ordered MgS$_{0.5}$Te$_{0.5}$ (P-6m2, No. 187) was studied in PBE (remark: doubtful), where its static dielectric constant κ equals 19.6.